Calculated properties

phonons alone in r2SCAN, at 300 K predicts that Mo2TiC3 (space group P63/mmc) (spin-orbit: if heavy) has an electron-phonon resistivity ρe-ph at T = 300 K of 24.88 uOhm cm and a r2SCAN electron mean free path at 300 K, including any spin-orbit correction of 11.8 nm.